Computed values

Task: estimate the rVV10 result for the (0001) facet of intermetallic Ir3Pt (P63/mmc) (9.0 Å slab).
Answer: work function 5.73 eV

Task: estimate the DFT-PBE result for a Cd_Ca center in 6R-CaSi2 (on 1 of 8 sublattice sites).
Answer: near-Fermi-level density of states (DOS, window half-width ≈ 0.4 eV) 0.207 states/eV per atom